First-principles data

## trigonal Rb₄GaVF₁₂ (#164), under uniaxial strain of -3% in the [0001] direction
r2SCAN+D3(BJ) results
strain energy: 1.099 meV/atom
uniaxial stress (+ tensile, − compressive): -0.773 GPa

## monoclinic TiSiN₂O (#9), +2.4% equibiaxial strain in (010), other strain components zero
MACE-MPA-0 (machine-learned potential) results
strain energy: 12.38 meV/atom
mean in-plane normal stress in the tension-positive convention: 5.586 GPa

## monoclinic ordered Sn₀.₇₅Ge₀.₂₅O₂ (#3), [010] axis strained by +2%, remaining dimensions unchanged
PBE results
strain energy: 3.332 meV/atom
uniaxial stress (+ tensile, − compressive): 4.363 GPa

## cubic K₂SiF₆ (#225), [001] axis strained by +1.6%, remaining dimensions unchanged
PBE results
strain energy: -0.084 meV/atom
uniaxial stress (+ tensile, − compressive): 0.496 GPa

## monoclinic Bi₃SbTe₆ (#6), (001)-plane biaxial strain: +1.5%
GFN1-xTB (tight binding) results
strain energy: 2.498 meV/atom
mean in-plane normal stress in the tension-positive convention: 0.874 GPa

## alpha-cristobalite SiO₂ (#92), under uniaxial strain of +2.4% in the [100] direction
PET-MAD-S 1.6+D3(BJ) (machine-learned potential) results
strain energy: 1.523 meV/atom
uniaxial stress (+ tensile, − compressive): 1.441 GPa

## wurtzite GaSb (#186), (0001)-plane biaxial strain: -0.5%
PBEsol results
strain energy: 0.575 meV/atom
mean in-plane normal stress in the tension-positive convention: -0.609 GPa

## Sr2AlNbO6 (P4/mmm), -2% biaxial strain in the (100) plane
rSCAN results
strain energy: 12.88 meV/atom
mean in-plane normal stress in the tension-positive convention: -8.482 GPa

## tetragonal ordered Zr₀.₂₅Ti₀.₇₅O₂ (#115), under uniaxial strain of -0.75% in the [110] direction
PET-OMat-S (machine-learned potential) results
strain energy: 0.311 meV/atom
uniaxial stress (+ tensile, − compressive): -1.071 GPa

## tetragonal In₂SbBi (#99), +2.25% equibiaxial strain in (001), other strain components zero
PBE+D3(BJ) results
strain energy: 9.389 meV/atom
mean in-plane normal stress in the tension-positive convention: 2.221 GPa

## orthorhombic ordered InP₀.₇₅As₀.₂₅ (#38), under uniaxial strain of -1% in the [001] direction
PBEsol results
strain energy: 0.444 meV/atom
uniaxial stress (+ tensile, − compressive): -0.532 GPa

## cubic InN (#216), under uniaxial strain of -1.5% in the [110] direction
PBEsol results
strain energy: 1.647 meV/atom
uniaxial stress (+ tensile, − compressive): -2.215 GPa